crystal  space group  theory  result
CsVP2S7  C2  HSE06 hybrid DFT  average distance between P and its 4 nearest neighbours 2.040 angstrom
PtAg2  P2/m  PET-OMat-S (machine-learned potential)  E_f -0.02 eV atom⁻¹